- ZrCl₄ adsorbate on θ-TaN(0001) with 100% NH occupancy of the next N layer sites, coverage 1.12 per nm², intact: r2SCAN+rVV10 (remark: an idealized termination) surface preparation energy (distortion to the adsorption geometry) 1.00 eV, adsorbate distortion energy 2.99 eV, interaction energy between the deformed adsorbate and the deformed surface -5.60 eV, nonlocal correlation contribution to the adsorption energy (dispersion) -0.72 eV, zero-point energy change upon adsorption (ΔZPE) 0.02 eV, highest harmonic wavenumber of the adsorbate 314 cm^-1
- N₂O adsorbed on H-terminated Ge(100)-(2×1) with one H per dimer atom, coverage 0.78 per nm², intact: r2SCAN+rVV10 surface preparation energy (distortion to the adsorption geometry) 0.00 eV, adsorbate distortion energy 0.00 eV, interaction energy between the deformed adsorbate and the deformed surface -0.19 eV, nonlocal correlation contribution to the adsorption energy (dispersion) -0.13 eV, zero-point energy change upon adsorption (ΔZPE) 0.01 eV, highest harmonic wavenumber of the adsorbate 2337 cm^-1
- adsorption structure of NH₂ on bare, non-hydroxylated β-Si₃N₄(0001), coverage 0.67 per nm², intact: r2SCAN+rVV10 (remark: the surface is metastable, as it has a lower form) surface preparation energy (distortion to the adsorption geometry) 1.37 eV, adsorbate distortion energy 0.02 eV, interaction energy between the deformed adsorbate and the deformed surface -4.83 eV, nonlocal correlation contribution to the adsorption energy (dispersion) -0.11 eV, zero-point energy change upon adsorption (ΔZPE) 0.20 eV, highest harmonic wavenumber of the adsorbate 3596 cm^-1
- NH₃ on hydroxylated α-Al₂O₃(0001) (5.1 terminal OH, 5.1 bridging OH per nm²), coverage 0.73 per nm², intact: r2SCAN+rVV10 (remark: at best metastable, as a reacted form is lower in r2SCAN+rVV10; a bond of the surface opens) surface preparation energy (distortion to the adsorption geometry) 1.18 eV, adsorbate distortion energy 0.01 eV, interaction energy between the deformed adsorbate and the deformed surface -2.37 eV, nonlocal correlation contribution to the adsorption energy (dispersion) -0.19 eV, zero-point energy change upon adsorption (ΔZPE) 0.14 eV, highest harmonic wavenumber of the adsorbate 3536 cm^-1
- HfCp(NMe2)3 adsorbed on bare Ta(110), coverage 0.81 per nm², intact: r2SCAN+rVV10 surface preparation energy (distortion to the adsorption geometry) 0.76 eV, adsorbate distortion energy 2.24 eV, interaction energy between the deformed adsorbate and the deformed surface -6.17 eV, nonlocal correlation contribution to the adsorption energy (dispersion) -1.31 eV
- atomic S adsorbed on bare anatase TiO2(101), coverage 0.86 per nm²: r2SCAN+rVV10 surface preparation energy (distortion to the adsorption geometry) 1.03 eV, interaction energy between the deformed adsorbate and the deformed surface -2.91 eV, nonlocal correlation contribution to the adsorption energy (dispersion) -0.15 eV, zero-point energy change upon adsorption (ΔZPE) 0.05 eV, highest harmonic wavenumber of the adsorbate 858 cm^-1
- O₂/GaAs(110) adsorption system with a bare substrate, coverage 0.74 per nm², intact: r2SCAN+rVV10 (remark: a bond of the surface opens) surface preparation energy (distortion to the adsorption geometry) 1.87 eV, adsorbate distortion energy 1.84 eV, interaction energy between the deformed adsorbate and the deformed surface -4.60 eV, nonlocal correlation contribution to the adsorption energy (dispersion) -0.11 eV, zero-point energy change upon adsorption (ΔZPE) 0.05 eV, highest harmonic wavenumber of the adsorbate 751 cm^-1
- Pt(MeCp)Me3 adsorbed on TiN(111), with a full layer of O in the places of the next N, and H on one O in three, coverage 1.08 per nm², intact: r2SCAN+rVV10 (remark: an idealized termination) surface preparation energy (distortion to the adsorption geometry) 0.01 eV, adsorbate distortion energy 0.05 eV, interaction energy between the deformed adsorbate and the deformed surface -0.94 eV, nonlocal correlation contribution to the adsorption energy (dispersion) -0.59 eV
- atomic H adsorbed on Si(111), with one OH on each top Si atom, coverage 0.87 per nm²: r2SCAN+rVV10 (remark: an idealized termination; a bond of the surface opens) surface preparation energy (distortion to the adsorption geometry) 1.90 eV, interaction energy between the deformed adsorbate and the deformed surface -3.06 eV, nonlocal correlation contribution to the adsorption energy (dispersion) -0.04 eV, zero-point energy change upon adsorption (ΔZPE) 0.21 eV, highest harmonic wavenumber of the adsorbate 2096 cm^-1
- SiH3(NMe2) adsorbed on α-cristobalite SiO2(101) with 4.9 single silanols per nm², coverage 0.61 per nm², intact: r2SCAN+rVV10 surface preparation energy (distortion to the adsorption geometry) 0.15 eV, adsorbate distortion energy 0.04 eV, interaction energy between the deformed adsorbate and the deformed surface -0.91 eV, nonlocal correlation contribution to the adsorption energy (dispersion) -0.25 eV
- NH3 adsorbed on fluorinated monoclinic HfO2(-111), with 18.3 F per nm², coverage 0.76 per nm², intact: r2SCAN+rVV10 (remark: the surface is metastable, as it has a lower form; a bond of the surface opens) surface preparation energy (distortion to the adsorption geometry) 0.62 eV, adsorbate distortion energy 0.01 eV, interaction energy between the deformed adsorbate and the deformed surface -2.05 eV, nonlocal correlation contribution to the adsorption energy (dispersion) -0.18 eV, zero-point energy change upon adsorption (ΔZPE) 0.15 eV, highest harmonic wavenumber of the adsorbate 3530 cm^-1
- RuCp2/Ru(0001) adsorption system with no coadsorbates, coverage 0.99 per nm², intact: r2SCAN+rVV10 (remark: partly dissociated, with a bond stretched by over 18%; at best metastable, as a reacted form is lower in r2SCAN+rVV10) surface preparation energy (distortion to the adsorption geometry) 0.38 eV, adsorbate distortion energy 6.11 eV, interaction energy between the deformed adsorbate and the deformed surface -8.30 eV, nonlocal correlation contribution to the adsorption energy (dispersion) -1.20 eV
- SiMe3Cl adsorbed on bare wurtzite ZnO(10-10), coverage 0.75 per nm², intact: r2SCAN+rVV10 (remark: at best metastable, as a reacted form is lower in r2SCAN+rVV10) surface preparation energy (distortion to the adsorption geometry) 0.11 eV, adsorbate distortion energy 0.07 eV, interaction energy between the deformed adsorbate and the deformed surface -1.14 eV, nonlocal correlation contribution to the adsorption energy (dispersion) -0.37 eV
- acetylacetone (enol) adsorbed on a free monolayer of MoS2, with one top S in 16 missing, coverage 0.72 per nm², intact: r2SCAN+rVV10 surface preparation energy (distortion to the adsorption geometry) 0.00 eV, adsorbate distortion energy 0.00 eV, interaction energy between the deformed adsorbate and the deformed surface -0.55 eV, nonlocal correlation contribution to the adsorption energy (dispersion) -0.38 eV
- EtOH adsorbed on bare AlN(10-10), coverage 1.08 per nm², intact: r2SCAN+rVV10 (remark: at best metastable, as a reacted form is lower in r2SCAN+rVV10) surface preparation energy (distortion to the adsorption geometry) 0.12 eV, adsorbate distortion energy 0.10 eV, interaction energy between the deformed adsorbate and the deformed surface -1.97 eV, nonlocal correlation contribution to the adsorption energy (dispersion) -0.25 eV
- Si₂Cl₆ adsorbate on dimerized Si₀.₅Ge₀.₅(100), 2×1 reconstruction, every dimer atom carrying exactly one H, coverage 0.82 per nm², intact: r2SCAN+rVV10 (remark: one random arrangement of the alloy) surface preparation energy (distortion to the adsorption geometry) 0.01 eV, adsorbate distortion energy 0.09 eV, interaction energy between the deformed adsorbate and the deformed surface -0.58 eV, nonlocal correlation contribution to the adsorption energy (dispersion) -0.45 eV
- adsorbed HfCl₄ on amorphous Ta₂O₅ at an OH coverage of 4.7 groups per nm², coverage 0.79 per nm², intact: r2SCAN+rVV10 (remark: distant slab atoms move, so it may depend on the cell's size; one small patch, and a learned potential made the glass; the surface is metastable, as it has a lower form) surface preparation energy (distortion to the adsorption geometry) 2.13 eV, adsorbate distortion energy 2.08 eV, interaction energy between the deformed adsorbate and the deformed surface -6.42 eV, nonlocal correlation contribution to the adsorption energy (dispersion) -0.58 eV, zero-point energy change upon adsorption (ΔZPE) 0.03 eV, highest harmonic wavenumber of the adsorbate 356 cm^-1
- H₂ adsorbed at the bare (1̄11) face of monoclinic ZrO₂, coverage 0.75 per nm², intact: r2SCAN+rVV10 surface preparation energy (distortion to the adsorption geometry) 0.01 eV, adsorbate distortion energy 0.00 eV, interaction energy between the deformed adsorbate and the deformed surface -0.20 eV, nonlocal correlation contribution to the adsorption energy (dispersion) -0.06 eV, zero-point energy change upon adsorption (ΔZPE) 0.10 eV, highest harmonic wavenumber of the adsorbate 4280 cm^-1
- benzene adsorbed on diamond(100)-(2×1), with one H on each dimer atom, coverage 0.99 per nm², intact: r2SCAN+rVV10 surface preparation energy (distortion to the adsorption geometry) 0.00 eV, adsorbate distortion energy 0.00 eV, interaction energy between the deformed adsorbate and the deformed surface -0.40 eV, nonlocal correlation contribution to the adsorption energy (dispersion) -0.31 eV